DFT results

According to r²SCAN, gold at the aluminum position in ordered In0.25Al0.75As (P-43m) (ordered alloy) (remark: this charge state isn't settled) has a nearest-neighbour Au–As distance, charge state +2 of 2.52 Å, an Au dopant offset from the lattice site at q = +2 of 0.06 Å, a nearest-neighbour Au–As distance, charge state 0 of 2.53 Å and an Au dopant offset from the lattice site at q = 0 of 0.00 Å.